[PET-OMat-S (machine-learned potential)] UCoGa5 (P4/mmm), uniaxial strain ∥ [001]: +3%, transverse dimensions constant: elastic strain energy = 7.749 meV per atom, axial stress under uniaxial loading (tensile positive) = 4.523 GPa
[r²SCAN+D3(BJ)] ordered HfSe1.75Te0.25 (P3m1), -1.5% biaxial strain parallel to (0001): out-of-plane strain normal to (0001) = 0.646 %
[GGA-PBEsol] Pd2Rh2Cu (Cmcm): electronic density of states near the Fermi level (within about 0.2 eV) = 1.557 states/eV per atom, G_H = 88.82 GPa, VRH Young's modulus = 235.9 GPa, Poisson's ratio from the Hill-averaged bulk and shear moduli = 0.328, speed of sound (longitudinal, polycrystalline) = 5.411 km s⁻¹, transverse wave speed c_T in a polycrystalline solid = 2.739 km s⁻¹
[DFT-LDA] MgCo2AsP (Fmm2), Fmm2 configuration: magnetization M = 0.00 μ_B/atom
[MACE-MPA-0 (machine-learned potential)] SrTaSbO6 (P312): lowest ω_opt(Γ) (< 0 if imaginary) = 91.17 1/cm
[HSE06+D3] C16H11IS (P1): calculated E_g = 2.33 eV
[HSE06+D3] HgInTeI (P3m1), +1.6% biaxial strain in the (0001) plane, other dimensions held: mean nearest-neighbor separation = 2.808 Å, d_min(In–first shell) = 2.675 Å, largest In–ligand distance in the first coordination shell = 2.857 Å
[MACE-MPA-0 (machine-learned potential)] Mn2NiPdAl4 (Pmmm), +3% biaxial strain parallel to (001): elastic strain energy = 12.27 meV per atom, direction-averaged in-plane stress σ_ip (positive for tension) = 4.876 GPa